compound  space group  functional  density [g/cm³]  energy above competing phases [meV/atom]  cohesive energy [eV/atom]  states at Fermi level [per eV per atom]
TlNiS  P21/c  r2SCAN meta-GGA  7.61  38  3.57  0.02